{"formula": "(110) Co3Ni surface", "sg": "Pm-3m", "xc": "DFT-r2SCAN", "specific surface energy [J/m2]": 2.68}
{"formula": "(211) Be7C2N2 surface", "sg": "Fd-3m", "xc": "DFT-r2SCAN", "specific surface energy [J/m2]": 2.80}
{"formula": "(101) Y9Co8Ga7 surface", "sg": "Pm", "xc": "DFT-r2SCAN", "specific surface energy [J/m2]": 1.23}
{"formula": "(010) Mo9O23F8 surface", "sg": "P1", "xc": "r²SCAN+U+rVV10", "specific surface energy [J/m2]": 0.34}
{"formula": "(001) Zr2Pt7Au surface", "sg": "C2/m", "xc": "DFT-r2SCAN", "specific surface energy [J/m2]": 1.17}
{"formula": "Al2S3", "sg": "I41/amd", "case": "(112) surface", "xc": "r²SCAN+rVV10", "specific surface energy [J/m2]": 0.57}
{"formula": "GeAs2Se", "sg": "Pmc21", "case": "(001) surface", "xc": "r²SCAN+rVV10", "specific surface energy [J/m2]": 0.23}
{"formula": "(311) Tm3Sc2Ru2 surface", "sg": "C2/c", "xc": "DFT-r2SCAN", "specific surface energy [J/m2]": 1.29}
{"formula": "(100) CaY2O4 surface", "sg": "Pnma", "xc": "DFT-r2SCAN", "specific surface energy [J/m2]": 1.11}
{"formula": "(21-30) Pt5Al surface", "sg": "P-62m", "xc": "DFT-r2SCAN", "specific surface energy [J/m2]": 1.61}
{"formula": "(10-11) Zr2VAl3 surface", "sg": "P6_3/mmc", "xc": "DFT-r2SCAN", "specific surface energy [J/m2]": 1.95}
{"formula": "(112) Cu2GeSe2S surface", "sg": "Imm2", "xc": "DFT-r2SCAN", "specific surface energy [J/m2]": 0.41}